DFT results

| formula | functional | remark | result |
|---|---|---|---|
| dissociation step *RhCl(PF3)2 → *RhCl(PF3) + *PF3 on the (111) facet of Rh | RPBE//rev-vdW-DF2 | it probably has a faster way to split | activation barrier from the adsorbed reactant 0.08 eV; energy of the transition state relative to the gas-phase reactant -1.40 eV |
| reaction RuCp(CO)* → Ru(Cp)* + CO* on Ru(0001) | optB88-vdW//rev-vdW-DF2 | the same calculation in rev-vdW-DF2 missed its lab check | activation barrier from the adsorbed reactant 0.20 eV |